First-principles data

Task: estimate the PBEsol result for Be3MgS2Se2 (R3m).
Answer: directionally averaged hole effective mass (harmonic mean) 0.559 m_e, Hill-averaged shear modulus GH 33.43 GPa, Young's modulus (Voigt–Reuss–Hill average) 87.15 GPa, elastic constant C11 131.1 GPa and elastic constant C12 43.32 GPa